First-principles data

Task: estimate the TM result for In2Al2PSb3 (Pmm2).
Answer: directionally averaged hole effective mass (harmonic mean) 0.146 mₑ

Q: What does TASK give for F4GaTl (P4/mmm)?
A: The directionally averaged hole effective mass (harmonic mean) is 1.228 mₑ.

Q: What does r2SCAN meta-GGA give for O8Sn3Sr2 (C2/m)?
A: The directionally averaged hole effective mass (harmonic mean) is 4.621 mₑ and the highest zone-center phonon frequency of the computed cell is 619.0 cm^-1.

Q: What does r2SCAN meta-GGA give for HgSc2Se2Te2 (C2)?
A: The directionally averaged hole effective mass (harmonic mean) is 1.725 mₑ.

Q: What does TM give for KYSeS (C2/m)?
A: The directionally averaged hole effective mass (harmonic mean) is 0.516 mₑ and the mixing enthalpy with respect to P-3m1 KYS2 and P-3m1 KYSe2 is 5.783 meV/atom.

Task: estimate the r2SCAN meta-GGA result for Fe3Ga12Ru (Amm2).
Answer: directionally averaged hole effective mass (harmonic mean) 0.763 mₑ, highest zone-center phonon frequency of the computed cell 348.7 cm^-1 and mixing enthalpy with respect to P42/mnm FeGa3 and P42/mnm RuGa3 4.195 meV/atom

Task: estimate the DFT (PBEsol) result for BiIn3O12Sb4 (P1).
Answer: directionally averaged hole effective mass (harmonic mean) 1.461 mₑ, Hill-averaged shear modulus GH 18.17 GPa, Hill-averaged Young's modulus 43.29 GPa, highest zone-center phonon frequency of the computed cell 682.5 cm^-1, Voigt-Reuss-Hill Poisson ratio ν_VRH 0.191 and vL (polycrystal) 2.894 km/s

Task: estimate the r2SCAN+D4 result for CaCu2Se4Si (I-42m).
Answer: directionally averaged hole effective mass (harmonic mean) 0.752 mₑ